1. NaZnH3 in C2/c: r2SCAN shear modulus 14.8 GPa, Young's modulus 37 GPa
2. K6Mg5(CO3)8 in R-3: r2SCAN+rVV10 shear modulus 28 GPa, Young's modulus 76 GPa